DFT results

At the DFT (LDA) level, Hf$_3$Zr$_5$S$_4$ in Cm (remark: doubtful: it includes the strain energy of another functional's geometry) shows an enthalpy of mixing ΔH$_{mix}$ from the P$\bar{3}$m1 end members Zr$_2$S and Hf$_2$S of 7.572 meV per atom. According to hybrid DFT (HSE06), V$_3$Mo$_2$ in R$\bar{3}$m (P = 3 GPa) (remark: without LO-TO splitting) has a highest optical phonon frequency at Γ of 289 cm^-1.